crystal  space group  functional  onset of direct absorption at 1 per μm [eV]  theoretical onset above band gap [eV]  onset of direct absorption at 10 per μm [eV]  direct absorption at 589 nm [per μm]  efficiency of an ideal solar cell 0.5 μm thick by direct absorption [%]
Na2TlBiCl6  R3  r²SCAN+rVV10 shifted to the HSE06 gap  4.69  0.13  4.73  0.00  0.0
BiGaF6  R-3  r²SCAN shifted to the HSE06 gap with spin–orbit coupling  5.96  0.26  5.96  0.00  0.0